Formula, Space group, Case, Theory, Remark, Result
2H-WSSe, P63mc, "+2% biaxial strain in the (0001) plane, other dimensions held", PET-OMAD-S+D3(BJ) (machine-learned potential), -, "energy relative to the unstrained cell 12.97 meV/atom; mean in-plane stress, positive in tension 5.654 GPa"
rhombohedral In5N2As3, R3m, +0.8% uniaxial strain along [0001], r2SCAN, -, density of states within about 0.2 eV of the Fermi level 0.128 states/eV per atom
trigonal ZrSiC2, P3m1, -, SevenNet-0 (machine-learned potential), -, volume 13.3 Å³/atom
NbV3S8, C2/m, -, PBEsol, -, mean distance from the S site to its 3 nearest neighbours 2.354 Å
Ti2Nb2Si3Ge, Pmm2, -, PBEsol, -, density of states within about 0.2 eV of the Fermi level 0.506 states/eV per atom
rhombohedral BiSbSeTe2, R3m, +3.6% biaxial strain in the (0001) plane, GW (G0W0 from PBE), "doubtful: the step to a band edge, which was taken from another method's bands, may not hold here", calculated band gap 0.00 eV
ordered AlTe0.5Se0.5, -, two-dimensional crystal, LAK, doubtful, electron affinity 3.38 eV
trigonal Al2NP, P3m1, -, HSE06, -, calculated smallest direct gap 0.352 eV
trigonal Ag2AuSn, P3m1, -, PBEsol, doubtful, density of states within about 0.2 eV of the Fermi level 0.305 states/eV per atom
tetragonal Au6InSn, P4/mmm, -, revPBE, -, energy of formation -0.06 eV/atom
Ga2SeS, P63mc, -1% biaxial strain in the (0001) plane, PBE+D3(BJ), -, mean electron mass 0.45 m_e
SrCuGaP2, I-4m2, -, TPSS, -, volume 19.2 Å³/atom